| Compound | Symmetry | Functional | Result | expt. |
|---|---|---|---|---|
| Ba$_{2}$O$_{6}$PuTl | C2/m, #12 | r2SCAN | net magnetic moment μ 0.00 Bohr magnetons per atom | - |
| SrZn$_{2}$ | P6/mmm, #191 | r2SCAN | intraband plasma frequency 5.95 eV; RMS Fermi velocity 7.00 ×10⁵ m/s; ρ$_{0}$ × λ 10.6 ×10⁻¹⁶ Ω m²; plasma frequency along the direction where it is lowest 5.34 eV; maximum plasma energy ħω_p 6.24 eV; ρλ product along the best axis 10.1 ×10⁻¹⁶ Ω m² | - |
| CaNa$_{2}$O$_{12}$V$_{4}$ | P4/nbm, #125 | r2SCAN | pressure coefficient of the band gap dE_g/dP -6.5 meV/GPa; calculated hydrostatic deformation potential of the gap (dE_g/dlnV) 0.32 eV; calculated change in the smallest direct energy gap per unit volumetric strain 0.32 eV; inverse volume compressibility 49.1 GPa | - |
| BiSnZr | P4/nmm, #129 | r2SCAN+rVV10 | N(E$_{F}$) including spin-orbit coupling 0.33 per eV per atom | - |
| In$_{3}$La$_{5}$ | I4/mcm, #140 | r2SCAN | net magnetic moment μ 0.13 Bohr magnetons per atom | - |
| barite-type CaO$_{4}$S | - | HSE06 | calculated lowest direct bandgap 8.17 eV; calculated band gap in the presence of spin-orbit coupling 8.14 eV | - |
| BiHRb$_{4}$ | Cmcm, #63 | HSE06 | calculated energy gap 1.06 eV | - |
| BaIrO$_{3}$ | P6$_{3}$/mmc, #194 | HSE06 | calculated energy gap 0.00 eV | BaIrO3 (9R, C2/m): optical gap = 0.15 eV (single crystal, approximate, gap opening below the 180 K magnetic transition) |
| F$_{6}$Ni$_{2}$Rb | Fd$\bar{3}$m, #227 | r2SCAN+U | 4p-projected electron count per Rb site in the occupied bands 6.0; occupied Rb 4p band center relative to the Fermi level -8.62 eV; 3d-projected electron count per Ni site in the occupied bands 8.0; occupied Ni 3d band center relative to the Fermi level -2.66 eV; 2p-projected electron count per F site in the occupied bands 5.7; occupied F 2p band center relative to the Fermi level -3.39 eV | - |
| Au$_{2}$Sn$_{2}$Sr | I4/mmm, #139 | r2SCAN | intraband plasma frequency 6.03 eV; RMS Fermi velocity 9.46 ×10⁵ m/s; ρ$_{0}$ × λ 13.2 ×10⁻¹⁶ Ω m²; plasma frequency along the direction where it is lowest 4.60 eV; maximum plasma energy ħω_p 6.63 eV; ρλ product along the best axis 11.1 ×10⁻¹⁶ Ω m² | - |
| CeK$_{3}$La$_{3}$Se$_{8}$ | R$\bar{3}$m, #166 | r2SCAN+rVV10 | formation energy per atom -2.02 eV per atom | - |
| CuHgSeBr | Pmma | r2SCAN+rVV10 | K$_{0}$ 37 GPa | - |
| HMnO$_{10}$P$_{3}$Rb | C2, #5 | r2SCAN+U | Curie–Weiss temperature 19 K | - |
| Ga$_{5}$Mg$_{2}$ | I4/mmm, #139 | r2SCAN | ⟨ε$_{2}$^inter⟩ (800–2500 nm) 44 | - |
| MnGaGe | I4/mmm | r2SCAN | spectral reflectance R(λ) at 450 nm 48 %; spectral reflectance R(λ) at 550 nm 47 %; spectral reflectance R(λ) at 633 nm 51 %; spectral reflectance R(λ) at 650 nm 52 % | - |
| AuCuS$_{4}$ | P2$_{1}$/m, #11 | r2SCAN | calculated smallest same-k valence-to-conduction gap with SOC 1.10 eV | - |